Simulation summary

formula  symmetry  system  theory  remark  theoretical energy band gap [eV]  expt.
WZ GaAs  -  [0001]–[11̄00] shear strain: +3.6%  TPSSh  -  1.11  unstrained GaAs (phase not stated): band gap = 1.42 eV (crystalline material)
ZrTiGe2Se2  P4mm  on the lattice of ZrTiSi2Se2  revTPSS  -  0.00  -
Ba₂AlGeP  P2₁/m  lattice fixed to that of Ba₂AlSnP  PBE0  -  1.46  -
CsRbAu6Se4  Cm  -  HSE  doubtful: the gap is so narrow that the bands may be crossed or inverted  0.07  -
Cr8Co  I4/mmm  +4.5% biaxial strain in the (001) plane, other dimensions held  GGA-PBEsol  -  0.00  -
LiSeAsS  Cm  -  MS2  -  0.69  -
Y₃ScO₆ (yttrium scandium oxide)  R3  uniaxial [0001] strain of -0.8%  WC  -  4.52  -
C3H6N8  P-1  -1% biaxial strain in the (001) plane  HISS  -  5.80  -